DFT results

Crystal  Case  Functional  Remark  +5/+4 CTL referenced to the VBM of amorphous InGa3Zn2O8 [eV]
V_O + N near the interface of a-HfO2 on a-InGa3Zn2O8  0.7 angstroms inside the InGa3Zn2O8 (amorphous) from interface 1  r2SCAN  one site in one model; a metastable level in HSE06; the glass itself may hold the carrier; includes a wider rearrangement of the stack; an unsure charge correction; the same calculation in HSE06 missed its lab check  0.87